{"formula": "Te2Se", "sg": "No. 186", "case": "P63mc before relaxation", "xc": "DFT-LDA", "theoretical smallest direct gap [eV]": 0.324}
{"formula": "Al7P2As3Sb2", "sg": "No. 8", "xc": "DFT (PBEsol)", "theoretical band gap [eV]": 0.58}